Calculated properties

* Cu₆CaO₈ [No. 225]: r2SCAN root-mean-square displacement of Ca along one axis at 0 K 0.043 angstrom, root-mean-square displacement of Cu along one axis at 0 K 0.039 angstrom, root-mean-square displacement of O along one axis at 0 K 0.053 angstrom
* K2CoV2O7 [P-421m]: r²SCAN+U root-mean-square displacement of K along one axis at 0 K 0.066 angstrom, root-mean-square displacement of Co along one axis at 0 K 0.047 angstrom, root-mean-square displacement of V along one axis at 0 K 0.043 angstrom, root-mean-square displacement of O along one axis at 0 K 0.069 angstrom
* Fe₂RaSe₄ [No. 87]: r²SCAN+rVV10 root-mean-square displacement of Ra along one axis at 0 K 0.045 angstrom, root-mean-square displacement of Fe along one axis at 0 K 0.045 angstrom, root-mean-square displacement of Se along one axis at 0 K 0.047 angstrom
* Na₂GeS₃ [No. 14]: r2SCAN root-mean-square displacement of Na along one axis at 0 K 0.079 angstrom, root-mean-square displacement of Ge along one axis at 0 K 0.044 angstrom, root-mean-square displacement of S along one axis at 0 K 0.060 angstrom
* HfRu₂Si [No. 225]: r2SCAN root-mean-square displacement of Ru along one axis at 0 K 0.030 angstrom, root-mean-square displacement of Hf along one axis at 0 K 0.026 angstrom, root-mean-square displacement of Si along one axis at 0 K 0.049 angstrom
* VBiSr₂O₆ [No. 36]: r2SCAN root-mean-square displacement of Sr along one axis at 0 K 0.042 angstrom, root-mean-square displacement of Bi along one axis at 0 K 0.032 angstrom, root-mean-square displacement of V along one axis at 0 K 0.041 angstrom, root-mean-square displacement of O along one axis at 0 K 0.064 angstrom
* SrLaCrO4 [I4mm]: r²SCAN+U root-mean-square displacement of Sr along one axis at 0 K 0.038 angstrom, root-mean-square displacement of La along one axis at 0 K 0.033 angstrom, root-mean-square displacement of Cr along one axis at 0 K 0.034 angstrom, root-mean-square displacement of O along one axis at 0 K 0.059 angstrom
* SrCuCrS3 [Cmcm]: r2SCAN root-mean-square displacement of Sr along one axis at 0 K 0.045 angstrom, root-mean-square displacement of Cu along one axis at 0 K 0.049 angstrom, root-mean-square displacement of Cr along one axis at 0 K 0.044 angstrom, root-mean-square displacement of S along one axis at 0 K 0.050 angstrom
* SnCaI₄ [No. 12]: r²SCAN+rVV10 root-mean-square displacement of Ca along one axis at 0 K 0.059 angstrom, root-mean-square displacement of Sn along one axis at 0 K 0.049 angstrom, root-mean-square displacement of I along one axis at 0 K 0.048 angstrom
* AlMn₂Si [No. 139]: r2SCAN root-mean-square displacement of Mn along one axis at 0 K 0.041 angstrom, root-mean-square displacement of Al along one axis at 0 K 0.048 angstrom, root-mean-square displacement of Si along one axis at 0 K 0.048 angstrom
* PuLi₈O₆ [No. 148]: r2SCAN root-mean-square displacement of Li along one axis at 0 K 0.083 angstrom, root-mean-square displacement of Pu along one axis at 0 K 0.027 angstrom, root-mean-square displacement of O along one axis at 0 K 0.059 angstrom
* NbNiB2 [Pnma]: r2SCAN root-mean-square displacement of Nb along one axis at 0 K 0.031 angstrom, root-mean-square displacement of Ni along one axis at 0 K 0.036 angstrom, root-mean-square displacement of B along one axis at 0 K 0.054 angstrom
* anti-Ruddlesden-Popper Ca₄Sb₂O [No. 139]: r²SCAN+rVV10 root-mean-square displacement of Ca along one axis at 0 K 0.053 angstrom, root-mean-square displacement of Sb along one axis at 0 K 0.039 angstrom, root-mean-square displacement of O along one axis at 0 K 0.070 angstrom
* CuCaAs [No. 194]: r2SCAN root-mean-square displacement of Ca along one axis at 0 K 0.052 angstrom, root-mean-square displacement of Cu along one axis at 0 K 0.047 angstrom, root-mean-square displacement of As along one axis at 0 K 0.042 angstrom
* Ca₂N₂F [No. 15]: r2SCAN root-mean-square displacement of Ca along one axis at 0 K 0.048 angstrom, root-mean-square displacement of N along one axis at 0 K 0.059 angstrom, root-mean-square displacement of F along one axis at 0 K 0.067 angstrom
* RhCuF₆ [No. 148]: r2SCAN root-mean-square displacement of Cu along one axis at 0 K 0.038 angstrom, root-mean-square displacement of Rh along one axis at 0 K 0.032 angstrom, root-mean-square displacement of F along one axis at 0 K 0.060 angstrom